Simulation summary

* PbGeSeO6 (P312, trigonal): MACE-MPA-0 (machine-learned potential) ΔH_f -1.25 eV per atom
* SnBa2Te3 (P-3m1, trigonal): HSE06 ΔH_f -1.41 eV per atom
* Ni2LaMgAs2 (P-3m1, trigonal): r2SCAN ΔH_f -0.87 eV per atom
* Bi2Sb2Te3 (R-3m, rhombohedral): rVV10 ΔH_f -0.09 eV per atom
* Ga2Al3NSb4 (R3m): r2SCAN ΔH_f -0.10 eV per atom
* Sc4NiPd2Zn (R-3m): MACE-MPA-0 (machine-learned potential) ΔH_f -0.66 eV per atom
* L10 RhV: HSE06 (remark: doubtful: it includes the strain energy of another functional's geometry) ΔH_f -0.48 eV per atom
* Ta2MoRe (Fm-3m): LDA ΔH_f -0.33 eV per atom